First-principles data

Formula & Space group & Case & Method & Remark & Result \\
\hline
rock-salt YS & Fm$\bar{3}$m, no. 225 & - & DFT (r2SCAN) & not checked against measurements & Y s contribution to the projected density of states at the Fermi level 2 %; Y p-orbital share of the PDOS at E$_F$ 1 %; PDOS_Y-d(E$_F$)/ΣPDOS(E$_F$) 83 %; S s contribution to the projected density of states at the Fermi level 1 %; S p-orbital share of the PDOS at E$_F$ 8 %; PDOS_S-d(E$_F$)/ΣPDOS(E$_F$) 5 % \\
gas-phase dissociative electron attachment e⁻ + AlH(nBu) → Al(nBu) + H⁻ & - & - & PBE0-D3(BJ)//ωB97X-D3(BJ) & not checked against measurements & thermodynamic threshold energy at 0 K 1.51 eV \\
cubic Mo$_3$Si & Pm$\bar{3}$n, no. 223 & unsupported (110) film with a thickness of 0.78 nm, made, 9-atomic-layer slab, Si termination on both surfaces, 300 K, current ∥ [001] & DFT (r2SCAN) & not checked against measurements & G$_{ball}$/W 5.29 G₀/nm; specific ballistic conductance G$_b$/A 0.527 ×10¹⁵ S/m²; ratio of ballistic conductance per cross-sectional area to that of the bulk 0.639; bulk-normalized conductivity (CRTA, same τ as bulk) 0.370 \\
amorphous-phase InGaZnO$_4$ & - & O atom (bonded to 1 Ga and 3 Zn; 2.66 Å from the defect) at an O vacancy (charge 0; the missing O was bonded to 2 In and 1 Zn; nearest metals Zn at 1.7 Å, In at 1.8 Å, In at 2.2 Å, Zn at 2.7 Å and Zn at 3.1 Å) & DFT (r2SCAN) & not checked against measurements; a learned potential made the glass; with the core hole its sign may differ & initial-state contribution to the O 1s binding energy shift from the average over O atoms in the defect-free film -0.11 eV; O 1s binding energy shift in the initial-state approximation, relative to the same atom without the defect 0.15 eV \\
hydroxylated α-Al2O3(0001), with 15.3 bridging OH per nm² & - & reaction O-H* + GaEt3 → O-GaEt2* + C2H6 (first ligand exchange), 1.37 nm² cell & HSE06-D3(BJ)//r2SCAN+rVV10 & r2SCAN+rVV10 missed its lab check on barriers; a higher saddle may lie on the way; a lower path may exist & E$_a$ from the adsorbed state 1.30 eV; energy of the transition state above the separated reactants -0.05 eV; reverse activation barrier measured from the adsorbed final state 1.97 eV; E$_a$,overall incl. desorption (largest energy increase from any state to a later one) 1.30 eV \\
gas-phase reaction AlH2(dmap) → AlH(CH3N(CH2)CH2CH(CH3)O) + H2 & - & dmap: 1-dimethylamino-2-propoxide & r2SCAN+rVV10//PBE0-D3(BJ) & the same calculation in ωB97M-V missed its lab check on main-group barriers & ΔH‡(298 K), single step 204.1 kJ/mol \\
isolated neutral Bi–Bi atom pair & - & lowest-energy electronic solution found, vs. two non-interacting atoms & scalar-relativistic Hartree-Fock & not checked against measurements; lacks spin-orbit coupling, which matters here & interaction energy at a separation of 2 Å 7.841 eV; interaction energy at a separation of 2.2 Å 3.124 eV; interaction energy at a separation of 2.4 Å 0.981 eV; interaction energy at a separation of 2.6 Å 0.065 eV \\
Mo(110) (clean surface) & - & Cl atom (in BCl2; bonded to B, and to 2 Mo of the surface) of the adsorbed product of the step BCl3 → BCl2* + Cl*, adsorption density 0.89 nm⁻² & PBEsol ΔSCF on r2SCAN+rVV10 geometries & not checked against measurements; the product may have lower forms & Cl 2p3/2 core-level shift (CLS) from Cl bound to B in gas-phase BCl$_3$ after conversion to the vacuum scale by adding the adsorbate-free surface's work function -2.18 eV \\
gas-phase abstraction Ru(chd)(CO)3 + H → Ru(cyclo[CH2CHCHCHCHCH])(CO)3 + H2 & - & chd: 1,3-cyclohexadiene & PW6B95-D3(BJ)//ωB97X-D3(BJ) & the same calculation in ωB97M-V missed its lab check on transition metals' reaction enthalpies & Δ$_r$H(298 K) -76.1 kJ/mol \\
methylated amorphous SiO$_2$ as a model for SiOCH, with 2.8 Si–CH$_3$ nm⁻² and 1.4 OH nm⁻² & - & TaCl5 adsorbed on a full inhibitor layer of (dimethylamino)trimethylsilane (bound by SiMe3(NMe2) + H* → SiC3H9* + C2H7N; 0.7 per nm²), surface cell area 1.45 nm², p = 10 Pa & transition-state theory on optB88-vdW//r2SCAN+rVV10 & not checked against measurements; one patch of a glass that a learned potential made; the slab may have a lower form; with estimated vibrations & log10 of the equilibrium fractional coverage by the intact molecule at 400 °C, ignoring reactions -8.4 \\
cubic C & Fd$\bar{3}$m, no. 227 & point defect Sb$_{\mathrm{C}}$, neutral charge state, 1 unpaired electron, defect concentration 1 × 10²⁰ cm⁻³ & r2SCAN + T-matrix and Boltzmann transport & this method missed its lab check; leaves out scattering by the defect's spin or reorientation; rough, as its electronic state depends on the k-points; the force constants are rough; sensitive to a small gap between the defect's levels & lattice thermal conductivity (LTC) at T = 200 K 553 W m⁻¹ K⁻¹; lattice thermal conductivity (LTC) at T = 400 K 373 W m⁻¹ K⁻¹; lattice thermal conductivity (LTC) at T = 600 K 346 W m⁻¹ K⁻¹ \\
AlN(10-10), with one F on each top Al and one H on each top N & - & surface F atom (bonded to Al; level with the surface's top heavy atom; one of 6 alike) & r2SCAN on r2SCAN+rVV10 geometries & - & Bader charge on F in the ground state -0.85 e; Bader charge on F in the core-hole state, including the charge of the hole 0.00 e \\